Be2HgZn2Se5 (space group R3m), +1.5% uniaxial strain along [11-20], other dimensions held by HSE06 => calculated lowest direct bandgap 1.533 eV